## monoclinic AgTl3Na3Cl8 (space group C2/m, No. 12)
r2SCAN+rVV10 results
mean Bader charge (Na): 0.88 e
mean Bader charge (Tl): 0.73 e
mean Bader charge (Ag): 0.86 e
mean Bader charge (Cl): -0.71 e